First-principles data

r2SCAN meta-GGA predicts that a Si dangling bond (backed by two Si and one Ge) with added Cl near the interface of SiO2 on Si0.5Ge0.5(001) strained to Si (0.8 Å into the Si0.5Ge0.5 from interface 2) (remark: one site in one model; the site was built around H, so may be tight; a lower structure may be missing; not checked against measurements) has a binding energy E_b referenced to an isolated Cl atom, positive for a bound state, with the defect charge unchanged at 0 of 3.45 eV, a binding energy (BE) relative to gas-phase atomic Cl (E_F − E_VBM = 0 in Si0.5Ge0.5, positive means bound) of 3.45 eV, a Cl binding energy E_b (free-atom reference, positive if bound, E_F at Si0.5Ge0.5 midgap) of 3.44 eV and a binding energy relative to an isolated Cl atom with the Fermi level at the conduction band minimum of Si0.5Ge0.5 (positive = bound) of 3.23 eV. HSE06 hybrid DFT predicts that a near-interface Ge dangling bond (three O neighbours) with an extra Cl, GeO2 on Ge(001) (3.6 Å into the amorphous GeO2 from interface 2) (remark: one site in one model; the site was built around H, so may be tight; a lower structure may be missing; not checked against measurements) has a binding energy relative to an isolated Cl atom with the Fermi level at the Ge valence band maximum (positive = bound) of 3.33 eV and a binding energy referenced to a single Cl atom in vacuum (n-type limit with E_F at the Ge CBM, positive for exothermic binding) of 3.31 eV. HSE06 hybrid DFT predicts that an Cl-decorated O vacancy near the Al2O3 interface on the As-terminated In0.5Ga0.5As(001) surface (1.0 Å into the amorphous Al2O3 from interface 1, the upper As-terminated (001) face of In0.5Ga0.5As against Al2O3) (remark: one site in one model; includes a wider rearrangement of the stack; not checked against measurements) has a binding energy E_b referenced to an isolated Cl atom, positive for a bound state, with the defect charge unchanged at 0 of 1.58 eV, a binding energy (BE) relative to gas-phase atomic Cl (E_F − E_VBM = 0 in In0.5Ga0.5As, positive means bound) of 2.46 eV, a Cl binding energy E_b (free-atom reference, positive if bound, E_F at In0.5Ga0.5As midgap) of 2.20 eV and a binding energy relative to an isolated Cl atom with the Fermi level at the conduction band minimum of In0.5Ga0.5As (positive = bound) of 1.94 eV.